Computed values

Pd2Si (P-62m), Zn on Pd's site, the lowest of the inequivalent sites
functional: r2SCAN
q$_{Bader}$(Zn): 0.54 e
Zn magnetic moment: 0 Bohr magnetons
relaxation volume: 1.1 Å³
shortest Zn-Si interatomic distance: 2.66 Å
shortest Zn-Pd interatomic distance: 2.68 Å

hydroxyl-covered wurtzite-type ZnO(0001) bearing 5.6 bridge-bonded OH groups per square nanometer, surface Zn atom (bonded to 5 O, and to Cl of the adsorbate; 0.9 Å below the adsorbate-free surface's top heavy atom) beside intact adsorbed AlCl3, coverage 0.92 × 10¹⁴ cm⁻²
functional: r2SCAN on r2SCAN+rVV10 geometries
remark: the slab has an unscreened polarization field; partly dissociated, with a bond stretched by over 18%; at best metastable, as a reacted form is lower; a bond of the surface opens
ground-state partial charge on Zn from Bader analysis: 1.35 e
Bader charge on core-ionised Zn, counting the hole's positive charge: 1.91 e